{"formula": "CoC6N6H3", "sg": "P-31m", "xc": "DFT-r2SCAN", "remark": "doubtful", "reciprocal of the direction-averaged inverse hole effective mass [m0]": 3.804}
{"formula": "Al3GaBP5", "sg": "Cm, no. 8", "case": "under uniaxial strain of +2% in the [001] direction", "xc": "DFT-r2SCAN", "reciprocal of the direction-averaged inverse hole effective mass [m0]": 0.303, "strain energy [meV/atom]": 2.831, "tension-positive uniaxial stress [GPa]": 2.508}